Calculated properties

Cu3AsTe4 (I-42m, No. 121) | r²SCAN+rVV10 | elongation of the equilibrium shape: 1.02 | flatness of the equilibrium shape: 1 | share of the equilibrium shape on its main form of face: 45 % | mean surface energy of the equilibrium shape: 0.45 J/m² | formation energy of a 5 nm particle: 0.051 eV per atom | sphericity of the equilibrium shape: 0.95
TiGa4O8 (C2/m, No. 12) | DFT-r2SCAN | elongation of the equilibrium shape: 1.04 | flatness of the equilibrium shape: 1.4 | share of the equilibrium shape on its main form of face: 35 % | mean surface energy of the equilibrium shape: 1.17 J/m² | formation energy of a 5 nm particle: -2.257 eV per atom | sphericity of the equilibrium shape: 0.888